At the r²SCAN+U level, CaV4O8 [Cm] shows an energy above the convex hull of 99 meV/atom and a density ρ of 4.25 g/cm³.